Calculated properties

r²SCAN+U gives Ni$_3$NbO$_6$ (R3, #146) (remark: the magnetic order is undecided) a maximum local magnetic moment of 1.71 μB, a magnetisation μ$_{0M}$ of 0.11 T, an absolute DOS spin polarization at E$_F$ of 100 % and an energy of the lowest non-ferromagnetic order relative to the ferromagnetic state of -3 meV per magnetic atom.